## B₂BeC₂ [Pmmn]
DFT (r2SCAN) results
heat of formation: -0.14 eV per atom

## Au6CdIn [Amm2]
DFT (r2SCAN) results
mass density: 16.10 g/cm^3
ΔE vs. competing phases: 1 meV/atom
cohesion energy: 3.15 eV per atom
electronic DOS g(EF): 0.30 per eV per atom